Formula	Symmetry	System	Method	Remark	Result
amorphous InGaZnO₄ (a-InGaZnO₄)	-	O atom (neighbours Zn at 1.90 Å (which has 3 O), Zn at 2.00 Å (4 O), Zn at 2.01 Å (4 O), In at 2.18 Å (6 O)), defect-free, quenched sample 8, 1 eV broadening, energy scale calibrated to ZnO's measured peak	LAK with a full core hole on r2SCAN geometries	not checked against measurements; a learned potential made the glass	peak cross-section of the O K-edge absorption (1st of 4 peaks) 1.00 Mb; peak cross-section of the O K-edge absorption (2nd of 4 peaks) 1.00 Mb; peak cross-section of the O K-edge absorption (3rd of 4 peaks) 0.45 Mb; peak cross-section of the O K-edge absorption (4th of 4 peaks) 0.40 Mb
L12 Al₃Sc	-	Ge-on-Al substitution	RPBE	not checked against measurements	lowest principal value of the elastic dipole (positive if it expands the crystal) -0.4 eV; middle principal value of the elastic dipole (positive if it expands the crystal) -0.4 eV; highest principal value of the elastic dipole (positive if it expands the crystal) 1.1 eV
the reaction Si(CH3)3* → Si(CH3)2* + CH3* on Mo(110)	-	-	optB88-vdW//rev-vdW-DF2	the same calculation in rev-vdW-DF2 missed its lab check	activation barrier from the adsorbed reactant 0.55 eV
gas-phase reaction SiBrCl3 → SiBrCl2 + Cl	-	-	a collision-limit estimate on ωB97M(2)//PBE0-D3(BJ) with Lindemann falloff	not checked against measurements	log10 of an upper bound on the rate constant in s⁻¹ (300 °C, in 100 Pa of N2) -24.3
the gas-phase dissociation GeH2F2 → GeHF2 + H	-	-	B2GP-PLYP-D3(BJ)//ωB97X-D3(BJ)	not checked against measurements	bond dissociation energy at 0 K 3.49 eV
CH₄ on the (111) surface of rhodium precovered with 4.0 CHC species per nm²	-	1.01 nm² cell	rev-vdW-DF2	the surface itself rearranges	C-H bond length within the adsorbate 1.10 Å
amorphous SiO2 with 4.1 OH per nm²	-	inhibitor layer of bis(dimethylamino)dimethylsilane (bound by SiMe2(NMe2)2 + H* → SiC4H12N* + C2H7N), 1.45 nm² cell	r2SCAN+rVV10	this method missed its lab check on layers' densities and losses; one patch of a glass that a learned potential made; the slab has a lower form	saturation coverage (until sites run out or further molecules gain over 0.7 eV less than the first) 2.1 molecules per nm²
slab model of the monoclinic Hf₀.₅Zr₀.₅O₂ (011) surface (P21/c, free-standing, 12 cation layers)	-	Hf and Zr in alternate planes, bare	PBEsol on r2SCAN+rVV10 geometries	not checked against measurements	surface energy (mean of both faces) 1.56 J/m²; energy relative to the bulk monoclinic (P21/c) phase 304.8 meV per cation; magnitude of the difference between its faces' vacuum levels 0.02 eV
W	Im-3m	Ni on W's site at the 1/2⟨111⟩ 71° mixed dislocation, Burgers vector 1/2⟨111⟩, line along ⟨111⟩, glide plane (110), one defect per 8.2 Å of line	DFT (PBEsol)	-	distance from Ni to its nearest atom (at the core) 2.43 Å; Löwdin charge of Ni (at the core) 0.46 e; distance of its best site from the core's centre 1.3 Å; excess Voronoi volume of its best site in the clean core -3.1 %
amorphous ternary oxide containing indium and zinc in a mole ratio of 1 to 1	-	O atom (bonded to 3 In and 1 Zn; 3.96 Å from the defect) at interstitial H (charge +1; as a hydroxyl; nearest metals Zn at 2.4 Å, Zn at 2.6 Å, In at 2.6 Å, In at 2.8 Å and In at 3.0 Å)	r2SCAN meta-GGA	such values missed their lab check; a learned potential made the glass	quadrupole coupling C_Q of ¹⁷O 2.34 MHz; field-gradient asymmetry η 0.65
gaseous ScCl2(SMe)	-	name: dichloro(methanethiolato)scandium	binary-encounter-Bethe (BEB) theory on Hartree-Fock orbitals with an ωB97M-V threshold	not checked against measurements; Hartree-Fock's electronic state may differ from DFT's	electron-impact ionization rate coefficient (Maxwellian electrons, kT = 2 eV) 4.1e-16 m³/s; electron-impact ionization rate coefficient (Maxwellian electrons, kT = 3 eV) 3.4e-15 m³/s; electron-impact ionization rate coefficient (Maxwellian electrons, kT = 5 eV) 2.3e-14 m³/s; electron-impact ionization rate coefficient (Maxwellian electrons, kT = 10 eV) 1.2e-13 m³/s
CH₃ on Si-terminated CoSi₂(111) with 16.1 preadsorbed Si atoms per nm²	-	1.12 nm² cell	rev-vdW-DF2	-	net Bader charge on the adsorbate -0.61 e; work function change on adsorption -0.27 eV; highest harmonic wavenumber of the adsorbate 3026 cm-1
the reaction CH3CHC(O)CHCHCHC* + O* → CH3CHC(O)CCHCHC* + OH* on Ir(111)	-	-	harmonic transition-state theory on r2SCAN+rVV10//rev-vdW-DF2	the same calculation in rev-vdW-DF2 missed its lab check on barriers	log10 of the forward rate constant in s⁻¹ (200 °C, per site at unit coverages) -0.1; log10 of the forward rate constant in s⁻¹ (300 °C, per site at unit coverages) 2.2; log10 of the forward rate constant in s⁻¹ (400 °C, per site at unit coverages) 3.9; log10 of the backward rate constant in s⁻¹ (300 °C, per site at unit coverages) 6.1
c-BN	-	complex formed by a N vacancy and an O-on-N substitution, charge 0, atom: B with 2 N at 1.69 Å and 1 B at 1.71 Å, 2.4 Å from the defect	PBEsol ΔSCF on r2SCAN geometries	such values missed their lab check, which had only other elements	core-level B 1s binding-energy shift (relative to the perfect crystal) -1.82 eV
alpha-Al2O3	R-3c	interstitial H, charge +1, atom: O with 1 H at 1.00 Å and 4 Al at 1.93 to 2.19 Å, 1.0 Å from the defect	HSE06 ΔSCF on r2SCAN geometries	such values missed their lab check; r2SCAN's shift here is over 25% off that measured for like bonds	core-level O 1s binding-energy shift (relative to the perfect crystal) 2.54 eV
perovskite-type SrTiO₃	-	(001) film clamped to the lattice of SrMoO3, space group Ima2	r2SCAN+rVV10	not checked against measurements	share of O in the valence band edge 0.98; share of Ti in the conduction band edge 0.92; share of O in the conduction band edge 0.05
interstitial H in amorphous Ga-Zn oxide (Ga:Zn = 2:1)	-	168-atom sample no. 1, Fermi level at the conduction band minimum, against ½H2	HSE06 hybrid DFT	a learned potential made the glass; not checked against measurements; includes a lasting rearrangement of the glass	formation energy at the most stable site (charge -1, as a hydroxyl beside two trapped electrons) -0.05 eV
reaction Ru(CH2CHCH2)2(cod)* → Ru(CH2CHCH2)(cod)* + CH2CHCH2* on Ru(0001)	-	cod: 1,5-cyclooctadiene	RPBE//rev-vdW-DF2	it probably has a faster way to split; only an estimate, as no saddle converged; the reactant is unbound in this method, so this means little	activation barrier from the adsorbed reactant 0.44 eV
gas-phase dissociative ionization e⁻ + Cu(OH)(dmap) → Cu(OH)⁺ + dmap + 2 e⁻	-	dmap: 1-dimethylamino-2-propoxo	B2GP-PLYP-D3(BJ)//ωB97X-D3(BJ)	not checked against measurements	thermochemical threshold energy at 0 K 12.33 eV
clean RuAl(110)	-	O atom (bonded to C, and to Al and Ru of the surface) of intact adsorbed HCOOH, coverage 1.00 per nm²	r2SCAN ΔSCF on r2SCAN+rVV10 geometries	not checked against measurements; at best metastable, as a reacted form is lower	core-level O 1s binding-energy shift (relative to O bonded to C in gaseous HCOOH, after adding the adsorbate-free surface's work function) -2.76 eV; initial-state part of the O 1s shift (relative to O bonded to C in gaseous HCOOH, after adding the adsorbate-free surface's work function) 1.53 eV; final-state (screening) part of the O 1s shift (relative to O bonded to C in gaseous HCOOH, after adding the adsorbate-free surface's work function) -4.29 eV
wet-etch step in which aqueous OH⁻ breaks the Ge-H bond of SiGe (modeled as the cluster GeH(SiH₃)F-H)	-	3 further explicit waters, etchant at 1 mol/L, associative path	ωB97M-V/SMD//B3LYP-D4	this method missed its lab check; no saddle was found, so a constrained structure stands in for it	electronic energy of the first transition state relative to the separated reactants (Ge-O forms) -22.1 kJ/mol; electronic energy of the second transition state relative to the separated reactants (Ge-H breaks) 37.9 kJ/mol
process e⁻ + IrCl(OH) → IrCl + OH⁻ (dissociative attachment, gas phase)	-	-	r2SCAN-D4//ωB97X-D3(BJ)	not checked against measurements	thermochemical threshold energy at 0 K 2.37 eV
amorphous phase of In-Ga-Zn-O with 1:3:6 cation stoichiometry	-	O atom (neighbours Zn at 1.96 Å (which has 3 O), Zn at 1.96 Å (4 O), Zn at 1.98 Å (4 O), Zn at 2.14 Å (5 O); 3.2 Å from the defect) at an O vacancy holding one H (charge 0; as H on metal; the missing O was bonded to 1 In, 1 Ga and 2 Zn; nearest metals Zn at 1.7 Å, Zn at 1.9 Å, Ga at 2.2 Å, In at 2.3 Å and Zn at 2.8 Å)	r2SCAN meta-GGA	a learned potential made the glass; it may ionize in a larger cell; this form is never the stable one in HSE06	net s spin on the atom (in its PAW sphere) 0.008 electrons; net p spin on the atom (in its PAW sphere) 0.046 electrons
precursor complex in the gas-phase ligand metathesis of SiH₂Cl₂ with Al(C₂H₅)₃ giving SiHCl₂CH₂CH₃ and AlH(C₂H₅)₂	-	singlet	r2SCAN-D4//ωB97X-D3(BJ)	not checked against measurements	enthalpy at 298 K relative to the separated reactants -24.6 kJ/mol